First-principles data

DFT (r2SCAN) run on La2Pd4CuSn3 (P-4m2) finished: reflectivity (450 nm) = 38 %, reflectivity (550 nm) = 52 %, reflectivity (633 nm) = 49 %, reflectivity (650 nm) = 49 %
r2SCAN+rVV10 run on Ba3SrPt2 (C2/m) finished: resistivity × MFP, worst axis = 53.6 ×10⁻¹⁶ Ω m²
DFT (r2SCAN) run on Ca5Mg2Ga (Pbam) finished: E_f = -0.15 eV per atom
DFT (r2SCAN) run on TlAgHfSeS2 (P21/m) finished: mean atomic volume = 24.1 Å³/atom
DFT (r2SCAN) run on La2Ni5Cu5 (Pmmm) finished: reflectivity (450 nm) = 57 %, reflectivity (550 nm) = 61 %, reflectivity (633 nm) = 63 %, reflectivity (650 nm) = 64 %
DFT (r2SCAN) run on Fe4Co8GaSi3 (R-3m) (remark: metallic, and in good metals electrons carry most of the heat) finished: B/G ratio = 1.90, compressional wave velocity = 6.98 km/s, transverse sound velocity = 3.88 km/s, Debye sound velocity vD = 4.32 km/s, Debye temp. = 577 K, κ_min = 1.7 W/(m K)
r2SCAN+rVV10 run on C2H2Cl2N2PbS2 (P212121) finished: zz component of the Pb electric-field-gradient tensor in its principal axis system = 4.68 ×10²¹ V/m², η of the EFG at Pb = 0.93
DFT (r2SCAN) run on YSc4Ga5 (P4/mmm) finished: width of the energy range where the principal components of Re ε differ in sign = 0.00 eV, average imaginary part of the interband relative permittivity (800–2500 nm) = 29
DFT (r2SCAN) run on Fe6Ge2B (P-62m) finished: zz component of the Ge electric-field-gradient tensor in its principal axis system = 8.25 ×10²¹ V/m², η of the EFG at Ge = 0.00, modulus of the germanium nuclear quadrupole coupling e²Qq/h = 39.1 MHz, highest NQR transition frequency for Ge = 6.52 MHz, zz component of the B electric-field-gradient tensor in its principal axis system = -0.29 ×10²¹ V/m², η of the EFG at B = 0.00
hybrid DFT (HSE06) run on VSb3(PO4)6 (R3) finished: maximum absolute local magnetic moment on V (atomic-sphere integration) = 1.56 Bohr magnetons
hybrid DFT (HSE06) run on BaAl4Se7 (Pmn21) finished: calculated Eg (direct) = 3.43 eV, calculated band-gap energy (incl. SOC) = 3.26 eV
DFT (r2SCAN) run on YFeSn2 (P-1) finished: absolute local spin moment on Fe including SOC = 2.51 Bohr magnetons
r2SCAN+rVV10 run on ZrSnBi (P4/nmm) finished: unscreened Drude ħω_p = 4.30 eV, smallest eigenvalue of the unscreened plasma frequency tensor = 2.42 eV, position of the lowest plasmon resonance = 15.95 eV, solar energy absorption of an opaque layer = 48 %, luminous transmittance T_lum for a 10 nm thin film = 19 %, width of the energy range where the principal components of Re ε differ in sign = 0.00 eV
DFT (r2SCAN) run on MgZn13 (Fm-3c) finished: E_f = -0.01 eV per atom
DFT (r2SCAN) run on NbCo5Al4 (P4/mmm) finished: electron occupation of the 4d subshell per niobium atom = 4.3, band center ε_4d − EF of occupied Nb states = -2.49 eV, electron occupation of the 3d subshell per cobalt atom = 8.0, band center ε_3d − EF of occupied Co states = -2.11 eV, electron occupation of the 3p subshell per aluminum atom = 2.4, band center ε_3p − EF of occupied Al states = -4.32 eV
r2SCAN+rVV10 run on YScTe2 (P-3m1) finished: E_f = -1.46 eV per atom